Compound  Symmetry  Case  Theory  Remark  Result
alpha-quartz SiO2  P3221  C on O's site next to Ga on Si's site, in its lowest form at each charge  DD-r²SCAN  the pair may not be bound; the supercell may bias an open shell's anisotropy; depends on the cell's size; not checked against measurements  lowest principal value of the force dipole tensor at defect charge q = -2, Fermi level at the top of the valence band (positive when it dilates the crystal) -14.5 eV; P$_2$ (principal elastic dipole components ordered P$_1$ ≤ P$_2$ ≤ P$_3$, positive = expansive), q = -2, E$_F$ = E$_{VBM}$ 5.5 eV; largest elastic dipole eigenvalue at charge -2, Fermi energy at the valence-band maximum (positive if the lattice expands) 8.4 eV
β-gallium oxide  C2/m, no. 12  Ca dopant on a Ga site paired with a vacancy on the Ga sublattice, ground-state configuration in each charge state  r2SCAN meta-GGA  the supercell may bias an open shell's anisotropy; not checked against measurements  lowest principal value of the force dipole tensor at defect charge q = -1, Fermi level at the top of the valence band (positive when it dilates the crystal) 1.0 eV; P$_2$ (principal elastic dipole components ordered P$_1$ ≤ P$_2$ ≤ P$_3$, positive = expansive), q = -1, E$_F$ = E$_{VBM}$ 14.8 eV; largest elastic dipole eigenvalue at charge -1, Fermi energy at the valence-band maximum (positive if the lattice expands) 18.3 eV
theta-alumina  -  Cr interstitial, most stable configuration on the diffusion path  HSE06 hybrid DFT  a rival form or path lies close; the supercell may bias an open shell's anisotropy; not checked against measurements  lowest principal elastic dipole moment at charge 0 (positive sign: defect expands the lattice) 10.0 eV; intermediate eigenvalue of the elastic dipole tensor in charge state 0 (positive for lattice expansion) 24.8 eV; maximum eigenvalue of the elastic dipole tensor P$_{ij}$ for q = 0 (positive = expansive) 28.5 eV
wurtzite gallium nitride  -  Fe dopant on a Ga site paired with the N self-interstitial, ground-state configuration in each charge state  DD-r²SCAN  not checked against measurements  lowest principal elastic dipole moment at charge 0 (positive sign: defect expands the lattice) 7.8 eV; intermediate eigenvalue of the elastic dipole tensor in charge state 0 (positive for lattice expansion) 12.0 eV; maximum eigenvalue of the elastic dipole tensor P$_{ij}$ for q = 0 (positive = expansive) 22.1 eV